First-principles data

- Cu1 Pb1 Sc1 (F-43m): DFT-HSE06 (remark: doubtful: it includes the strain energy of another functional's geometry) energy of formation -0.43 eV/atom